Calculations on a surface Mo atom (bonded to 10 Mo, and to O and C of the adsorbate; 0.1 Å above the adsorbate-free surface's top heavy atom; one of 3 alike) beside intact adsorbed Mo(CO)6 on clean (110) surface of molybdenum (coverage 0.89 per nm²) with r2SCAN on r2SCAN+rVV10 geometries (remark: partly dissociated, with a bond stretched by over 18%) yield a Bader charge of Mo (ground state) of 0.32 e, a Bader charge of Mo (with the core hole, counting its charge) of -0.12 e and a range of the initial-state Mo 3d5/2 shifts over the like atoms (highest less lowest) of 0.09 eV.